{"compound": "GaAlAsSb", "space_group": "#160", "method": "DFT (PBE)", "elastic Debye temperature [K]": 300.9}
{"compound": "InB4AlSb6", "space_group": "#8", "method": "PET-OMAD-S (machine-learned potential)", "elastic Debye temperature [K]": 305.2}